Calculated properties

## Ti-doped 3C-SiC (F-43m) with 6.25% of the C sites substituted (3.0×10²¹ cm⁻³), ordered neutral dopants, r2SCAN lattice parameters of the pristine host, site symmetry 3m, spin-orbit coupling neglected
HSE06 on r2SCAN geometries results
remark: not checked against measurements; the valence band edge is ill-defined
mean energy of the second-lowest Ti d level in the conduction band (above the valence band edge): 4.47 eV
bottom of the second-lowest Ti d level in the conduction band (above the valence band edge): 4.05 eV
top of the second-lowest Ti d level in the conduction band (above the valence band edge): 4.97 eV
filling of the second-lowest Ti d level in the conduction band: 0.0 %
share on Ti of the second-lowest Ti d level in the conduction band: 42 %